DFT results

* chalcopyrite cadmium silicon diarsenide, (110) slab, 4.2 Å thin film: DFT-PBE electron affinity 4.33 eV [measured: CdSiAs2 (chalcopyrite, I-42d): electron affinity = 3.85 eV]
* Al2B3P5 (#8), (010) slab, 3.4 Å thin film: DFT-PBEsol electron affinity 4.22 eV
* Mg5ZnO6 (#65), (010) slab, 19.0 Å thin film: DFT-HSE06 electron affinity 1.51 eV
* Sn3S2Se4 (#12), sheet, 1 monolayer: r²SCAN+D3(BJ) electron affinity 5.18 eV
* hafnium titanate (#31), (100) slab, 7.8 Å thin film: DFT-PBE electron affinity 3.59 eV
* PbZrS3 (Pnma), (010) surface, 3.7 Å film: HSE06@PBE electron affinity 3.45 eV
* silicon(IV) oxide (#33), (010) slab, 7.1 Å thin film: DFT-PBE electron affinity 3.78 eV [measured: SiO2 (amorphous): electron affinity = 0.9 eV (300 K, approximate)]
* In2PAs (#160), (11-20) slab, 6.3 Å thin film: DFT-r2SCAN electron affinity 4.45 eV
* lutetium sesquisulfide (#167), (0001) slab, 9.0 Å thin film: DFT-PBEsol electron affinity 4.71 eV
* InAlPAs (#156), (11-20) slab, 4.1 Å thin film: HSE06@PBE electron affinity 3.43 eV
* MoSeTe (#164), sheet, 1 monolayer: revTPSS (remark: doubtful) electron affinity 4.24 eV
* LiAgCl2 (#166), (11-20) slab, 3.7 Å thin film: PBE0@PBE electron affinity 2.47 eV